{"formula": "diamond cubic Si", "sg": "Fd3̄m", "case": "substitutional Au atom neighboring a vanadium interstitial, charge -1, spin 3/2, about C3v symmetry, nucleus: Si with 4 Si at 2.36 to 2.43 Å and 1 V at 2.72 Å, 2.72 Å from the atom with the most spin, mean of 3 alike", "xc": "PBEsol on HSE06 geometries", "remark": "sensitive to the k-mesh; the isotropic part lacks core polarization", "isotropic ²⁹Si hyperfine coupling a [MHz]": 2.64, "axial ²⁹Si hyperfine coupling b (A∥ = a + 2b) [MHz]": -2.56}
{"formula": "4H-SiC", "sg": "P63mc", "case": "Mg on Si's site next to interstitial F, 4H polytype, charge +1, spin 1, on the quasi-cubic site of Si, about Cs symmetry, nucleus: Si with 4 C at 1.85 to 1.95 Å and 1 Mg at 2.58 Å, 1.87 Å from the atom with the most spin, mean of 2 alike", "xc": "r2SCAN on HSE06 geometries", "remark": "the isotropic part lacks core polarization", "isotropic ²⁹Si hyperfine coupling a [MHz]": 12.8, "axial ²⁹Si hyperfine coupling b (A∥ = a + 2b) [MHz]": -0.55}